Calculated properties

Task: estimate the SevenNet-l3i5 (machine-learned potential) result for Li4KCs3O4 (P1).
Answer: energy of formation -1.32 eV per atom

Q: What does PET-OMAD-S (machine-learned potential) give for NbSi2C3 (I-4m2)?
A: The energy of formation is 0.04 eV per atom.

Q: What does r2SCAN meta-GGA give for Rh2YCa (P4/mmm)?
A: The energy of formation is -0.64 eV per atom.

Task: estimate the DFT (PBEsol) result for Au3B2 (R-3c).
Answer: energy of formation 0.49 eV per atom

Q: What does r2SCAN meta-GGA give for Cd2SeO (Cm)?
A: The energy of formation is -0.88 eV per atom.

Q: What does DFT (PBEsol) give for ScHg2AgSe4 (I-42m)?
A: The energy of formation is -0.55 eV per atom.

Q: What does r2SCAN meta-GGA give for InSc2O (R-3m)?
A: The energy of formation is -1.84 eV per atom.

Q: What does rev-vdW-DF2 give for AuRu2Sc3 (Cmmm) (remark: doubtful: it includes the strain energy of another functional's geometry)?
A: The energy of formation is -0.69 eV per atom.

Q: What does r2SCAN meta-GGA give for Cs2NaIrCl6 (P-3m1)?
A: The energy of formation is -1.68 eV per atom.

Q: What does HSE06 hybrid DFT give for TaTiAl (P4/nmm) (remark: doubtful: it includes the strain energy of another functional's geometry)?
A: The energy of formation is -0.13 eV per atom.

Q: What does DFT (PBEsol) give for InMg2SbN4 (Pmn21) (remark: doubtful: two programs disagree under PBEsol)?
A: The energy of formation is -0.35 eV per atom.

Q: What does TM give for AuCaBaP (F-43m)?
A: The energy of formation is -0.80 eV per atom.